## pristine Co(0001), surface Co atom (bonded to 9 Co, and to C of the adsorbate; 0.2 Å above the adsorbate-free surface's top heavy atom) beside intact adsorbed MgCp2, areal coverage of 1.19 per square nanometer
r2SCAN+rVV10 results
remark: partly dissociated, with a bond stretched by over 18%; at best metastable, as a reacted form is lower
shortest bond length Co-Co: 2.42 Å
longest bond length Co-Co: 2.55 Å
bond length Co-C (to the adsorbate): 2.37 Å